SrSmAlO4 (I4mm), (100) surface
functional: r²SCAN
surface energy: 1.43 J/m2

Y2Mn2O7 (Fd-3m), (331) surface
functional: r²SCAN+U
remark: may be polar
surface energy: 1.57 J/m2

Ba2Tm2Zn8O13 (Cm), (100) surface
functional: r²SCAN
remark: may be polar
surface energy: 1.06 J/m2

PdWTi2 (Fm-3m, No. 225), (111) surface
functional: r²SCAN
surface energy: 2.58 J/m2

KYSe2O6 (Pnma, No. 62), (100) surface
functional: r²SCAN
surface energy: 0.36 J/m2

Ga2CuTi (P4/mmm, No. 123), (111) surface
functional: r²SCAN
surface energy: 1.67 J/m2

Y11Ge10 (I4/mmm), (001) surface
functional: r²SCAN
surface energy: 1.23 J/m2

α-SrSiO3 (C2/c), (110) surface
functional: r²SCAN
surface energy: 0.86 J/m2